Calculated properties

- AgPt3Y4 (Pm): DFT (r2SCAN) 400–700 nm absorption cross section per volume of a sphere in water in the small-particle limit 20 μm²/μm³, 700–1350 nm absorption cross section per volume of a sphere in water in the small-particle limit 7.0 μm²/μm³
- AlGe (P-1): DFT (r2SCAN) 400–700 nm absorption cross section per volume of a sphere in water in the small-particle limit 5.8 μm²/μm³, 700–1350 nm absorption cross section per volume of a sphere in water in the small-particle limit 1.5 μm²/μm³
- MgCu8Zn2 (Immm): DFT (r2SCAN) 400–700 nm absorption cross section per volume of a sphere in water in the small-particle limit 28 μm²/μm³, 700–1350 nm absorption cross section per volume of a sphere in water in the small-particle limit 1.1 μm²/μm³
- Au2NiMg8 (C2/m): DFT (r2SCAN) 400–700 nm absorption cross section per volume of a sphere in water in the small-particle limit 14 μm²/μm³, 700–1350 nm absorption cross section per volume of a sphere in water in the small-particle limit 3.8 μm²/μm³